Within optB88-vdW//rev-vdW-DF2, the reaction AlH2(N(CH3)2)* → AlH2* + N(CH3)2* on Al-terminated D023-ZrAl3(110) (remark: this method puts whole depositions too far uphill) is found to have an energy of reaction with all species adsorbed separately of 0.09 eV.
Within r2SCAN meta-GGA, C substituting for Sb at the Ga core of a 30° Shockley partial in cubic gallium antimonide (space group F-43m, #216) (Burgers vector 1/6⟨112⟩, line along ⟨110⟩, glide plane (111), core structure: glide set, with its core atoms paired along the line, one defect per 17.3 Å of line) (remark: this method missed its lab check in Si; includes the potential of a charged line, which depends on the cell) is found to have a defect–dislocation interaction energy, attraction counted as positive, Fermi energy 0.09 eV above the valence band edge of 0.29 eV and a defect–dislocation interaction energy, attraction counted as positive, Fermi energy 0.36 eV above the valence band edge of 0.29 eV.
Within r2SCAN meta-GGA, H_i close to the Ge(111)–GeO2 boundary (1.2 Å deep in the amorphous GeO2 measured from interface #1, number of O bonds 1 for charge +1 e and 1 for charge -1 e) (remark: one site in one model; shallow levels aren't counted) is found to have a thermodynamically stable charge state across the entire band gap of Ge of 1 e.
The Be–Mn complex (BeGa–MnGa) in wurtzite gallium nitride (charge -1, spin 2, about Cs symmetry, nucleus: N with 1 Be at 1.83 Å, 1 Mn at 1.92 Å and 2 Ga at 1.97 Å, 1.92 Å from the atom with the most spin) was studied in r²SCAN on HSE06 geometries, where its spin density integrated over the atom's Voronoi cell equals -0.062 electrons.